When Sr2Ag2Pd2ZnGe3 [P2] (2 + 2 superlattice) is calculated with r2SCAN meta-GGA, the density of states within about 0.4 eV of the Fermi level is 0.429 states/eV per atom.
We ran WC on Sc₂Al [P6₃/mmc] and found that its density of states within about 0.4 eV of the Fermi level is 1.154 states/eV per atom.
When ordered Mo₃Mg₀.₅Cd₀.₅ [P4̄m2] (periodic 2/2 multilayer) is calculated with r2SCAN meta-GGA (remark: doubtful: the average over energy may be far from the value at the Fermi level itself, and can even change the other way), the density of states within about 0.4 eV of the Fermi level is 0.718 states/eV per atom.
When HfZrTiRuN₄ [P2/m] (periodic 1/1 multilayer) is calculated with r2SCAN meta-GGA, the density of states within about 0.4 eV of the Fermi level is 0.567 states/eV per atom.
We ran r2SCAN meta-GGA on A15 Ta₃Ge and found that its density of states within about 0.4 eV of the Fermi level is 0.900 states/eV per atom.
When Cr2Co2SiGe [P-3m1] (2 + 2 superlattice) is calculated with GGA-PBEsol, the density of states within about 0.4 eV of the Fermi level is 1.078 states/eV per atom, the spin polarisation near the Fermi level is 23.93 % and the largest spin moment on one atom is 1.757 μB.
We ran BLYP on LaCuAuGaGe [Imm2] (periodic 3/3 multilayer) and found that its density of states within about 0.4 eV of the Fermi level is 0.430 states/eV per atom.
We ran HISS+SOC on Rh₂PtTi₄ [R3̄m] and found that its density of states within about 0.4 eV of the Fermi level is 0.756 states/eV per atom.
We ran SCAN on Hf₂NiCu₃Al₂ [P3m1] and found that its density of states within about 0.4 eV of the Fermi level is 0.397 states/eV per atom.
When ordered YSi₀.₅Ge₀.₅ [C2/m] (periodic 2/2 multilayer) is calculated with GGA-PBEsol, the density of states within about 0.4 eV of the Fermi level is 0.516 states/eV per atom.
When TiMo [Pmmm] (periodic 1/1 multilayer) is calculated with r2SCAN meta-GGA, the density of states within about 0.4 eV of the Fermi level is 1.150 states/eV per atom.
When LaSc₃As₂P₂ [Cmm2] (periodic 2/2 multilayer) is calculated with HSE06 hybrid DFT, the density of states within about 0.4 eV of the Fermi level is 0.077 states/eV per atom.
When TiCrMn [I4mm] is calculated with GGA-PBEsol, the density of states within about 0.4 eV of the Fermi level is 0.634 states/eV per atom.
We ran r2SCAN+rVV10 on ZrVTe₄ [P3̄m1] (periodic 1/1 multilayer) and found that its density of states within about 0.4 eV of the Fermi level is 0.572 states/eV per atom, its spin polarisation near the Fermi level is 54.48 % and its largest spin moment on one atom is 1.727 μB.
We ran mBEEF on Mn₂Co₂Pt₂AlGa [P4̄m2] (periodic 1/1 multilayer) and found that its density of states within about 0.4 eV of the Fermi level is 0.278 states/eV per atom, its spin polarisation near the Fermi level is 42.18 % and its largest spin moment on one atom is 3.660 μB.
When CoCuAuNi2 [P4mm] (1 + 1 superlattice) is calculated with r2SCAN meta-GGA, the density of states within about 0.4 eV of the Fermi level is 0.948 states/eV per atom, the spin polarisation near the Fermi level is -61.45 % and the largest spin moment on one atom is 2.075 μB.
When TiRu3Al2 [Cmmm] is calculated with LAK, the density of states within about 0.4 eV of the Fermi level is 0.629 states/eV per atom.
We ran LAK on Ag₅Sn [Cmmm] and found that its density of states within about 0.4 eV of the Fermi level is 0.310 states/eV per atom.
We ran WC on Mg2RuAg [P4/mmm] and found that its density of states within about 0.4 eV of the Fermi level is 0.559 states/eV per atom.
When CaLaTeSe [P4/mmm] (periodic 3/3 multilayer) is calculated with r2SCAN+SOC, the density of states within about 0.4 eV of the Fermi level is 0.387 states/eV per atom.
When TlSnBi [P3m1] is calculated with r2SCAN meta-GGA, the density of states within about 0.4 eV of the Fermi level is 0.483 states/eV per atom.
When PdPtGe [P6₃mc] is calculated with r2SCAN meta-GGA, the density of states within about 0.4 eV of the Fermi level is 0.316 states/eV per atom.
We ran DFT-LDA on A15 V₃Ir [Pm3̄n] and found that its density of states within about 0.4 eV of the Fermi level is 0.819 states/eV per atom.
We ran r2SCAN meta-GGA on TaCoMo [Imma] (periodic 1/1 multilayer) and found that its density of states within about 0.4 eV of the Fermi level is 1.095 states/eV per atom, its shear modulus (Hill average) is 91.96 GPa, its Young's modulus (Hill average) is 246.0 GPa, its highest zone-centre vibration of the computed cell is 325.6 cm⁻¹, its Poisson's ratio (Hill average) is 0.338 and its longitudinal speed of sound in a polycrystal is 5.431 km/s.